Computed values

crystal & symmetry & case & measured & functional & remark & electron affinity [eV] \\
\hline
SrTiO$_3$ (strontium titanium trioxide) & R$\bar{3}$, No. 148 & (10$\bar{1}$1) facet, slab thickness = 4.4 Å & SrTiO3 (Pm-3m): electron affinity = 3.9 eV & r2SCAN meta-GGA & - & 1.04 \\
MgCd$_4$Se$_5$ & I$\bar{4}$, No. 82 & (100) facet, slab thickness = 4.8 Å & - & HSE06 hybrid DFT & - & 4.02 \\
Ce$_2$N$_2$Se & P$\bar{3}$m1, No. 164 & (10$\bar{1}$1) facet, slab thickness = 9.1 Å & - & r2SCAN+D3(BJ)-ATM & - & 1.65 \\
ZrS2Br2 & - & neutral S vacancy (site 2 of 2) in a sheet, 30-atom cell & - & HISS & doubtful & 4.22 \\
Tl$_4$ZrTe$_4$ & C2/m, No. 12 & (110) facet, slab thickness = 4.0 Å & - & r2SCAN meta-GGA & - & 3.76 \\
InBP$_2$ & R3m, No. 160 & (11$\bar{2}$0) facet, slab thickness = 7.3 Å & - & DFT (PBEsol) & - & 4.33 \\
CdHgAsBr & Pmma, No. 51 & ultrathin sheet, number of layers: 2 & - & HISS+SOC & - & 3.95 \\
Y$_2$CF$_2$ & P$\bar{3}$m1, No. 164 & (11$\bar{2}$0) facet, slab thickness = 7.3 Å & - & DFT (PBEsol) & - & 1.79 \\
Ga$_2$SeTe$_2$ & Cc, No. 9 & (010) facet, slab thickness = 10.5 Å & - & DFT (PBEsol) & - & 4.30 \\
CaZnOS (calcium zinc oxysulfide) & P6$_3$mc, No. 186 & (11$\bar{2}$0) facet, slab thickness = 7.5 Å & - & DFT-LDA & - & 2.70 \\
CaHfO$_3$ (calcium hafnium oxide) & R$\bar{3}$, No. 148 & (10$\bar{1}$1) facet, slab thickness = 9.1 Å & - & OFR2 & - & 1.40 \\
ZnPo (zinc polonide) & F$\bar{4}$3m, No. 216 & (110) facet, slab thickness = 15.5 Å & - & HSE06 hybrid DFT & - & 4.00 \\